Formula; Symmetry; System; Method; Remark; Result
rhombohedral CdAlSbSe; No. 160; Sn(Sb), site fraction 1/16; DFT-LDA; doubtful; "total spin moment m_s of the cell 0.004 μB; largest local magnetic moment (spin contribution) 0.001 μB"
Cs4CdNi3F12; R-3m; -; DFT (r2SCAN); -; largest local magnetic moment (spin contribution) 1.747 μB
LaBiPbSnO6; R3; -; mBJ; -; CBM effective mass 1.03 m_e
chalcopyrite CuBSe₂; -; -; r²SCAN+D3(BJ)-ATM; -; formation energy from the elements -0.19 eV/atom
monoclinic Ta₂NbSe₆H₃; No. 8; -; r²SCAN+D3(BJ); -; "harmonic average of the effective mass of holes over crystal directions 0.963 m_e; arithmetic mean of the Voigt and Reuss shear moduli 34.79 GPa; VRH-averaged elastic modulus E 86.01 GPa; ΔE_mix vs. R3m TaSe₂H and R3m NbSe₂H -0.721 meV atom⁻¹; Poisson's ratio (Voigt–Reuss–Hill average) 0.236"
Ba2Pt3ZnSi4; P-4m2; neutral Si interstitial, 30-atom cell; GAM; -; electronic density of states near the Fermi level (within about 0.4 eV) 0.407 states/eV per atom
tetragonal Rb₄TlF₅; No. 79; neutral V(Tl), 40-atom cell, chemical potentials of the pure elements; rMS-RPBEl; doubtful: it includes the strain energy of another functional's geometry; formation enthalpy 1.64 eV
Hf2PtAl2; P4/mbm; Ga substituting for Al, 1 in 16; DFT (r2SCAN); -; substitution energy -0.09 eV
RuCo3; P-6m2; neutral Ru-on-Co antisite (next to 9 Co and 3 Ru), 36-atom cell; DFT (r2SCAN); -; "mean outward displacement of first-shell atoms from the defect site 0.032 Å; largest host-atom relaxation distance 0.045 Å"
(100) tetragonal Li₄OBr₂ surface; No. 139; 9.7 Å slab; HSE12s; -; calculated energy band gap 5.18 eV
tetragonal BaSr₂AlO₄F; No. 140; Y(Sr), site fraction 1/8; hybrid DFT (HSE06); -; "unit cell dimension a 6.884 Å; lattice parameter c 11.14 Å; average distance from the impurity site to the 8 nearest atoms 2.530 Å; atomic volume change ΔΩ/Ω_0 -1.063 %"
(110) orthorhombic In₄HgSe₃ surface; No. 31; 12.0 Å slab; HISS; -; valence band maximum below the vacuum level 4.56 eV